Calculated properties

Formula, Space group, System, Method, Remark, Result
ferroelectric lithium metaniobate, R3c, -3% strain applied along the [1-100] axis, AM05, -, hole effective mass mh* harmonically averaged over directions 1.894 m₀
GeZr₃O₈, P-4m2, -, PBEsol, -, hole effective mass mh* harmonically averaged over directions 1.277 m₀
Ba₄AlGa₃Si₄H₄, P3m1, -, optB88-vdW, -, hole effective mass mh* harmonically averaged over directions 0.459 m₀
barium bismuth tantalum oxide Ba₂BiTaO₆, R-3, -, PBEsol, doubtful, hole effective mass mh* harmonically averaged over directions 0.411 m₀
Cu₂GaBS₄, I-4, -, revPBE+D3(BJ), -, hole effective mass mh* harmonically averaged over directions 0.872 m₀
TiSiC₂, R3m, -1.6% strain applied along the [0001] axis, PBE, -, hole effective mass mh* harmonically averaged over directions 1.379 m₀; energy relative to the unstrained structure 3.093 meV per atom; applied uniaxial stress (σ > 0 for tension) -5.133 GPa
YSc2InN4, R3m, -, PBEsol, -, hole effective mass mh* harmonically averaged over directions 0.410 m₀
ZrSiC₂, P6₃mc, -, PBE, -, hole effective mass mh* harmonically averaged over directions 0.730 m₀
titanic chloride (TiCl₄), P2/c, lattice fixed to that of HfCl₄, GLLB-SC, doubtful, hole effective mass mh* harmonically averaged over directions 2.314 m₀
magnesium titanium trioxide (MgTiO₃), R-3, lattice fixed to that of CdTiO₃, r2SCAN, doubtful, hole effective mass mh* harmonically averaged over directions 2.562 m₀
GaAlBN₃, P3m1, pressurized to 1.5 GPa, PBE, -, hole effective mass mh* harmonically averaged over directions 0.677 m₀
Sc₂Ge₂Te₅, P-3m1, -, r2SCAN+rVV10, -, hole effective mass mh* harmonically averaged over directions 0.617 m₀
ZrSSe, -, "isolated sheet, under an in-plane biaxial strain of +3%", PBEsol, -, hole effective mass mh* harmonically averaged over directions 0.207 m₀; energy relative to the unstrained structure 17.00 meV per atom; mean in-plane stress (σxx + σyy)/2 (negative in compression) 2.334 N/m
lead mercury selenide Pb₂Hg₃Se₅, I-4m2, -, LDA, doubtful, hole effective mass mh* harmonically averaged over directions 0.522 m₀
SrCaTiO4, I4mm, -3% biaxial strain in the (001) plane, LDA, -, hole effective mass mh* harmonically averaged over directions 1.361 m₀
strontium aluminum zirconium oxide SrAl₂ZrO₆, R32, -, PBEsol, doubtful, hole effective mass mh* harmonically averaged over directions 1.938 m₀
magnesium cadmium zinc sulfide MgCd₄ZnS₆, P3m1, "ε_biax = +2.4% in the (10-10) plane, all other strains zero", r2SCAN, -, hole effective mass mh* harmonically averaged over directions 0.530 m₀; energy relative to the unstrained structure 10.76 meV per atom; average in-plane stress (tensile positive) 3.099 GPa
lithium carbide LiC, Immm, "(100) biaxial strain, ε = -1.5%", PBE, -, hole effective mass mh* harmonically averaged over directions 1.801 m₀; energy relative to the unstrained structure 2.521 meV per atom; average in-plane stress (tensile positive) -2.146 GPa
strontium hafnium titanium oxide Sr₂HfTiO₆, I4/m, -, PBE, doubtful, hole effective mass mh* harmonically averaged over directions 1.661 m₀
ZrSi₅Ge₆, P3m1, -, r2SCAN, doubtful: the gap is so narrow that the bands may be inverted, hole effective mass mh* harmonically averaged over directions 0.238 m₀
TiF₂Cl₂, Cmmm, "(010) biaxial strain, ε = -1%", r2SCAN, doubtful, hole effective mass mh* harmonically averaged over directions 1.483 m₀
LiCuIBr, P3m1, -, PBEsol, doubtful, hole effective mass mh* harmonically averaged over directions 0.580 m₀
potassium tantalum oxide K₃TaO₈, I-42m, "ε_biax = +1.5% in the (001) plane, all other strains zero", LDA, -, hole effective mass mh* harmonically averaged over directions 3.735 m₀
Pb2HfSnO6, P4/mmm, -, r2SCAN, doubtful, hole effective mass mh* harmonically averaged over directions 1.635 m₀
Tl₂Al₂SSe₃, P3m1, -, PBE+D3(BJ), -, hole effective mass mh* harmonically averaged over directions 0.219 m₀
PbMgSeTe, P3m1, -, PBEsol, -, hole effective mass mh* harmonically averaged over directions 0.449 m₀
cadmium zinc tin oxide CdZnSn₂O₆, R3, lattice fixed to that of CdZnGe₂O₆, PBEsol, -, hole effective mass mh* harmonically averaged over directions 1.609 m₀
barium lead tin oxide Ba₂PbSnO₆, I4/m, pressurized to 6 GPa, AM05, -, hole effective mass mh* harmonically averaged over directions 1.354 m₀
SiCO₄, Cmmm, -, SCAN, doubtful, hole effective mass mh* harmonically averaged over directions 1.704 m₀
indium gallium aluminum oxide In₂GaAlO₆, Cm, "ε_biax = -3.6% in the (100) plane, all other strains zero", r2SCAN, doubtful, hole effective mass mh* harmonically averaged over directions 1.576 m₀
Lu₂GaAlS₅O, Cm, -, r2SCAN, doubtful, hole effective mass mh* harmonically averaged over directions 0.608 m₀
Cd₂SnGeO₆, R3, -, PBEsol+D3, doubtful, hole effective mass mh* harmonically averaged over directions 2.424 m₀